compound  space group  system  theory  remark  result
Ca5Al2Bi6  Pbam  -  r2SCAN+rVV10  -  formation energy per atom -0.76 eV per atom
TaMnGe(20-21) slab  P-62m  -  r²SCAN  -  E$_{surf}$ 2.00 J/m²
Ag$_2$BeSiS$_4$  I-4  -  r²SCAN  -  theoretical density 4.14 g/cm^3; formation energy with respect to competing phases -3 meV/atom; energy of cohesion 3.91 eV per atom
GdB$_2$O$_4$(OH)  P2$_1$/c  -  an estimate of Ce³⁺'s light (r2SCAN+U ΔSCF and a learned potential's force constants)  -  predicted Stokes shift ΔS of the Ce³⁺ activator 0.20 eV; predicted full width at half maximum of each of the two Ce³⁺ emission sub-bands at room temperature 188 meV
Pr$_2$Pd$_3$Al$_5$  Ibam  -  r²SCAN  -  bulk modulus B 101 GPa
NiSi3P4  I-42m  (102) surface, no spin  r²SCAN  -  E$_{surf}$ 0.85 J/m²
TcIr  P-6m2  -  r²SCAN  -  theoretical density 17.09 g/cm^3; formation energy with respect to competing phases 92 meV/atom; energy of cohesion 6.92 eV per atom; density of states at the Fermi energy 0.71 per eV per atom
Ca2AgSi3  Fmmm  (111) surface  RPBE  -  RPBE molecular adsorption energy of N$_2$ -0.11 eV
AuPS  Pnma  -  r²SCAN  -  theoretical density 7.13 g/cm^3; formation energy with respect to competing phases 121 meV/atom; energy of cohesion 3.32 eV per atom
ZrTaN(001) slab  P4/nmm  sites: 1  RPA, on RPBE's structures  -  H adsorption energy (RPA) 0.43 eV
LuBi(BO$_3$)$_2$  R-3  -  r2SCAN+rVV10  -  rigidity modulus 58 GPa; elastic modulus 153 GPa
YCu$_4$Zn$_8$  I4/mmm  -  r²SCAN  -  formation energy per atom -0.23 eV per atom
Nb$_4$AlC$_3$  P6$_3$/mmc  -  PBEsol  -  bulk modulus B 230 GPa
Na$_2$CuAs  Cmcm  -  PBEsol  -  bulk modulus B 33 GPa
LuNi$_4$B(20-21) slab  P6/mmm  ISPIN = 1  r²SCAN  -  E$_{surf}$ 2.31 J/m²
Zr$_3$Al$_3$C$_5$(0001) slab  P6$_3$/mmc  -  the study of adsorption in HSE06 (starting from r2SCAN's structures)  on one of two sides that nearly tie  HSE06 adsorption energy of H -1.05 eV